## Cu (Fm-3m), cleavage fracture along a (111) sheet of B_i defects, B areal density 4.52 nm⁻², i.e. 1 per 4 in-plane primitive cells, uncharged cell, interlayer spacing 2.06 Å at the cut
r²SCAN results
remark: not checked against measurements; a lower form of the guests in the crystal wasn't tried
relaxed ΔW_sep per B atom (bulk-to-surface E_seg, negative if embrittling): -0.31 eV
relative change in relaxed cleavage energy compared with the pristine crystal: -7.2 %